[HSE] O vacancy near the amorphous SiO₂/amorphous InGaZnO₄ interface (model 2), 2.3 Å into the amorphous InGaZnO4 from interface 1, total charge +1, reaction: H in the O vacancy → the vacancy + H on a nearby anion (remark: one path at one site in one model; may include a change elsewhere in the stack; not checked against measurements): forward barrier = 1.51 eV
[RPBE] trivalent silicon center bonded to one Si and two O atoms near the interface in SiO₂-covered Si₀.₇₅Ge₀.₂₅(110) strained to match Si, 1.4 Å into the amorphous SiO2 from interface 1, total charge 0, reaction: Si-H + H′2 → Si-H′ + HH′ (remark: one path at one site in one model; the same calculation in HSE06 missed its lab check): forward barrier = 1.81 eV, reverse barrier = 2.40 eV, reaction energy (final less initial state) = -0.59 eV
[r²SCAN] an N dangling bond (backed by two Si) near the interface of nitrided SiO2 on Si(110), 0.3 Å into the amorphous SiO2 from interface 2, total charge 0, reaction: N• + H2 → N-H + H (remark: one path at one site in one model; the released atom ends up bonded, not free; not checked against measurements): forward barrier = 0.61 eV, reverse barrier = 1.53 eV, reaction energy (final less initial state) = -0.92 eV
[HISS] Si₃≡C• centre near the nitrided SiO₂/4H-SiC interfaces on the polar faces, 0.9 Å into the 4H-SiC from interface 2, the C face, (000-1), of 4H-SiC against nitrided SiO2, total charge 0, reaction: C• + H2 → C-H + H (remark: one path at one site in one model; the same calculation in HSE06 missed its lab check): forward barrier = 0.26 eV, reverse barrier = 0.20 eV, reaction energy (final less initial state) = 0.06 eV